DFT results

monoclinic HfTi2Se6 (C2/m) by r2SCAN+rVV10 -> density of electronic states g(E) within roughly 0.2 eV on either side of the Fermi level 0.126 states/eV per atom
rhombohedral B2AsBi (R3m), in the unit cell of B2AsSb by DFT-PBEsol -> bulk elastic modulus 139 GPa
orthorhombic ZrTaPd8 (Cmmm) by DFT-PBEsol -> density of electronic states g(E) within roughly 0.2 eV on either side of the Fermi level 1.041 states/eV per atom
rhombohedral InSbSeTe2 (R3m), external pressure of 4 GPa by r2SCAN+D3(BJ) -> spectral reflectance at 589 nm 51.62 %, real refractive index (589 nm) 4.300, extinction coefficient at 589 nm 2.731, real refractive index (193 nm) 1.294, extinction coefficient at 193 nm 1.790